First-principles data

- triclinic MnIn2SeS3 (space group P1, #1), at 600 K: r²SCAN+rVV10 cubic forces at classical thermal displacements percent of harmonic 29, four phonon percent of heat carrying phonons scattering 20, tunnelling percent of conductivity 4
- MnP-type PtGe (space group Pnma), at 600 K: r²SCAN (remark: metallic, and in good metals electrons carry most of the heat; by r2SCAN, their part is 33 W/(m K) at 300 K; the lattice part leaves out scattering by electrons, so may be too high) lattice thermal conductivity 1.2 W/(m K), isotopically pure lattice thermal conductivity 1.2 W/(m K), lattice thermal conductivity in 100 nm grains 1.0 W/(m K), lattice thermal diffusivity 0.47 mm²/s, isochoric heat capacity 2.49 MJ/(m³ K), heat capacity weighted anharmonic linewidth percent of frequency 6.4
- ZrRuSb (space group F-43m): PBEsol with spin–orbit coupling superconducting temperature at other mu star (0.10) 7.8 K, superconducting temperature at other mu star (0.16) 4.5 K
- HoBi2O4Br (space group P4/mmm): r²SCAN with spin–orbit coupling undoped carriers of each sign (900 K) 2.7e+15 per cm³
- tetragonal Ti6CN2 (space group P4_2/mnm, #136): r²SCAN resistivity at 300 K 29.0 μΩ cm
- Pb2Se5 (space group P1): r²SCAN+rVV10 mean phonon frequency (Pb) 53 cm-1, mean phonon frequency (Se) 119 cm-1
- tetragonal Cd2OS (space group I-42d, #122): r²SCAN elastic constant (C11) 92.0 GPa, elastic constant (C12) 76.0 GPa, elastic constant (C13) 76.5 GPa, elastic constant (C33) 92.0 GPa, elastic constant (C44) 29.4 GPa, elastic constant (C66) 21.9 GPa
- cubic ZnMo2O4 (space group Fd-3m, #227): r²SCAN+U (remark: In frozen waves, with the same functional and other k-points, the mode nearest to the one at 220 cm⁻¹ lies at 230, so that frequency is doubtful) highest mode slope 6.2 cm-1/GPa, highest mode Gruneisen parameter 1.70, least Gruneisen parameter of modes from 50 cm-1 -0.5, bulk modulus 169 GPa